When ErPtP in F-43m is calculated with PET-OMat-S (machine-learned potential), the compression modulus is 115 GPa.
We ran MACE-MPA-0 (machine-learned potential) on Sr3Zn2P4 in C2/m and found that its compression modulus is 52 GPa.
We ran DFT-LDA on Cs2SnSb2 in Ibam and found that its compression modulus is 17 GPa.
We ran DFT (PBEsol) on CsRb3S2 in P-4m2 and found that its compression modulus is 17 GPa.
We ran DFT (PBEsol) on In6P5As in P-4m2 and found that its compression modulus is 65 GPa.
When HfV2N in P4/nmm is calculated with SevenNet-l3i5 (machine-learned potential), the compression modulus is 193 GPa.
When Ni2CuPb in I4/mmm is calculated with PET-OMat-S (machine-learned potential), the compression modulus is 128 GPa.
We ran PET-OMAD-S (machine-learned potential) on Cd2ZnS2Te in Imm2 and found that its compression modulus is 56 GPa.
When Hg2Zn3SSe4 in R3m is calculated with PET-OMAD-S (machine-learned potential), the compression modulus is 58 GPa.
When Cs2CaMgBi2 in P-4m2 is calculated with PET-MAD-S 1.6 (machine-learned potential), the compression modulus is 16 GPa.
We ran DFT (PBEsol) on Ag3AuTeSe in R3 and found that its compression modulus is 59 GPa.
We ran MACE-MPA-0 (machine-learned potential) on NbNiB in P-62m and found that its compression modulus is 222 GPa.
When Ga3Al2N2P3 in I-4m2 is calculated with DFT (PBEsol), the compression modulus is 113 GPa.
When Ba2Ag2S3O in Fmmm is calculated with HSE06 hybrid DFT, the compression modulus is 56 GPa.
We ran DFT (PBEsol) on KAgCdS2 in P2/c and found that its compression modulus is 21 GPa.
We ran PET-MAD-S 1.6 (machine-learned potential) on In2GaAl2N5 in R3m and found that its compression modulus is 172 GPa.
When Na3CuCl4 in I-42m is calculated with PET-OMat-S (machine-learned potential), the compression modulus is 23 GPa.
When In8P5Sb3 in Pm is calculated with DFT (PBEsol), the compression modulus is 55 GPa.
We ran SevenNet-0 (machine-learned potential) on Hg5Se4Te in R3m and found that its compression modulus is 40 GPa.
When GaBiTe2 in R-3m is calculated with PET-OMat-S (machine-learned potential), the compression modulus is 27 GPa.
When ScInN2 in Pmn2_1 is calculated with DFT (PBEsol), the compression modulus is 142 GPa.
When NbZn2 in P6/mmm is calculated with MACE-MPA-0 (machine-learned potential), the compression modulus is 135 GPa.
We ran MACE-MPA-0 (machine-learned potential) on ZrTa2TiSi2 in Cm and found that its compression modulus is 173 GPa.
When Ag2GaScS4 in I-4 is calculated with DFT-LDA, the compression modulus is 78 GPa.
When Nb4N3 in R-3m is calculated with PET-MAD-S 1.6 (machine-learned potential), the compression modulus is 180 GPa.
When Zr2VMn in R-3m is calculated with SevenNet-l3i5 (machine-learned potential), the compression modulus is 120 GPa.
When TaNi in P4/mmm is calculated with WC, the compression modulus is 244 GPa.
We ran PET-OMat-S (machine-learned potential) on Cd2Ge2AsP2Sb in C2 and found that its compression modulus is 52 GPa.
We ran PET-MAD-S 1.6 (machine-learned potential) on Rb2LaBiSe4 in P2/m and found that its compression modulus is 33 GPa.
We ran SevenNet-0 (machine-learned potential) on Na2Ga2SSe3 in C2 and found that its compression modulus is 24 GPa.
We ran PET-OMAD-S (machine-learned potential) on Ti2MoPt in Fm-3m and found that its compression modulus is 188 GPa.
When zinc-blende beryllia is calculated with AFQMC, the compression modulus is 227 GPa. Measurements on BeO (P63mc) find a bulk modulus of 228 GPa.